Simulation summary

formula, system, theory, remark, "energy of the reaction's starting structure, taking the isolated uncharged passivated site plus HF in vacuum as zero [eV]", "energy at the top of the reaction barrier, taking the isolated uncharged passivated site plus HF in vacuum as zero [eV]", energy of the final state with respect to the neutral passivated site alone and a free HF molecule [eV], "ΔE(∞), reactants and products each at infinite separation [eV]"
"silicon dangling bond with two Si neighbors and one O neighbor, near the interface between Si(001) and HfO2", "0.6 Å into the Si from interface 2, the lower (001) face of Si against HfO2, total charge 0, reaction: Si-H + HF → Si-F + H2", RPBE, one path at one site in one model; not checked against measurements, 0.58, 1.48, -0.69, -1.07